DFT results

Ga2At3 (I41/amd) by HSE03 → calculated bandgap 0.00 eV
Na2PdH6 (No. 225), under uniaxial strain of +3% in the [001] direction by PBEsol (remark: without LO-TO splitting) → highest Γ-point phonon frequency 1960 cm^-1